With r²SCAN+rVV10, we obtain for La2NiGeO6 [C2/m] (remark: not the ground state) a highest spin moment of any atom of 1.675 μB.